Within r2SCAN, Ge$_{2}$Si [Cm] is found to have an average volume per atom of 21.8 Å^3/atom.
Within LDA, In$_{4}$SSe$_{3}$ [R3m] (at p = 2 GPa) is found to have an average volume per atom of 25.9 Å^3/atom.